Calculated properties

Task: estimate the r2SCAN meta-GGA result for orthorhombic silver indium sulfide.
Answer: lattice thermal conductivity in its best direction at 300 K by the Boltzmann equation in r2SCAN 0.96 W/(m K)

Q: What does HSE06 with spin-orbit coupling where it matters, over all directions give for Ga4Y2Ba6O15 (space group P2/c)?
A: The mean electron effective mass is 0.46 electron masses.